First-principles data

crystal, symmetry, system, method, remark, surface energy per unit area [J/m^2]
HgPb2O2Cl2(110) slab, #12, 3.7 Å film, DFT-LDA, doubtful: it includes the strain energy of another functional's geometry, 0.50
LaLuO2(11-20) slab, #166, 5.1 Å film, r2SCAN meta-GGA, -, 1.56
CoAgAl2, I-4m2, "(100) surface, 7.3 Å film", DFT-LDA, doubtful: it includes the strain energy of another functional's geometry, 1.72
PdBaGe(110) slab, #198, 14.3 Å film, rev-vdW-DF2, doubtful: it includes the strain energy of another functional's geometry, 0.91
AuBa2(001) slab, #227, 9.9 Å film, r2SCAN+SOC, doubtful: it includes the strain energy of another functional's geometry, 0.36
Pt2FeV(001) slab, #59, 9.4 Å film, SevenNet-0 (machine-learned potential), -, 1.27
WIr2Al, P4/mmm, "(110) surface, 10.0 Å film", PET-MAD-S 1.6 (machine-learned potential), -, 3.02
Mo5Sc(010) slab, #65, 9.6 Å film, HISS, doubtful: it includes the strain energy of another functional's geometry, 4.79
GeSiCSn(010) slab, #25, 5.6 Å film, r2SCAN meta-GGA, -, 1.26
CoCuAl2, Fm-3m, "(110) surface, 10.2 Å film", r2SCAN+rVV10, -, 1.82
CrMoW(11-20) slab, #156, 6.5 Å film, r2SCAN meta-GGA, -, 3.36
SnHgCa(10-10) slab, #186, 16.6 Å film, DFT-LDA, doubtful: it includes the strain energy of another functional's geometry, 1.12